First-principles data

When Ni substituting for Bi in Bi2CuO4 [P4/ncc] (1 in 8) is calculated with WC (remark: not the ground state; doubtful: it includes the strain energy of another functional's geometry), the substitution energy E_sub is 1.8 eV.
We ran r2SCAN on a neutral Sn-on-Se antisite (next to 2 In and 2 Sn) in In3Sn3Se8 [R-3m] (28-atom cell) and found that its mean outward relaxation of the nearest neighbours around the defect is 0.073 Å and its maximum host-atom displacement is 1.159 Å.